Calculated properties

crystal & method & remark & log10 of an upper bound on the high-pressure rate constant in s⁻¹ (200 °C) & log10 of an upper bound on the high-pressure rate constant in s⁻¹ (300 °C) & log10 of an upper bound on the high-pressure rate constant in s⁻¹ (400 °C) \\
\hline
gas-phase reaction AlH2F → AlH2 + F & a collision-limit estimate on ωB97M(2)//PBE0-D3(BJ) & not checked against measurements & -55.8 & -43.1 & -34.2 \\